Calculated properties

Compound	Space group	System	Functional	Result
LuTl$_2$InCl$_6$	R3, no. 146	-	DD-PBE0	calculated min. direct gap 5.134 eV
B$_7$As$_2$Sb$_5$	R3m, no. 160	-	r2SCAN	ΔH$_f$ 0.25 eV/atom
CaMgAgY	F-43m	+3.6% uniaxial strain along [110], other dimensions held	HSE06	softest optical mode frequency at q = 0 (negative if unstable) 50.33 cm⁻¹
ordered CsMgP$_{0.5}$As$_{0.5}$	P4mm, no. 99	-	PBEsol	Hill shear modulus 17.58 GPa; aggregate Young's modulus Y (VRH) 41.69 GPa; second-order elastic constant C$_{11}$ 62.49 GPa; second-order elastic constant C$_{12}$ 7.97 GPa; second-order elastic constant C$_{13}$ 12.82 GPa